With PBE, we obtain for CaMgS2 (space group P4/mmm) a directionally averaged hole effective mass (harmonic mean) of 0.464 m0 and a ΔE_mix vs. Fm3̄m CaS and Fm3̄m MgS of 74.16 meV atom⁻¹.
Calculations on L12 AuAg₃ (space group Pm3̄m) with PBE yield an average DOS within approximately ±0.4 eV of the Fermi level of 0.276 states/eV per atom and a mixing energy relative to Au and Ag in the Fm3̄m structure of -41.26 meV atom⁻¹.